Simulation summary

wurtzite OZn, Cu atom occupying a Zn lattice site, charge +1, spin 1, about C1 symmetry, nucleus: Zn with 4 O at 1.95 to 2.04 Å, 3.21 Å from the atom with the most spin by PBEsol on HSE06 geometries (remark: the isotropic part lacks core polarization) => isotropic hyperfine coupling constant of ⁶⁷Zn -2.62 MHz, ⁶⁷Zn dipolar hyperfine coupling T (A∥ = a_iso + 2T) 0.70 MHz